crystal & space group & theory & computed smallest direct band-gap energy E$_{g}$,dir [eV] \\
\hline
orthorhombic Zn$_{2}$As$_{2}$S & P222$_{1}$, #17 & HSE06 & 2.33 \\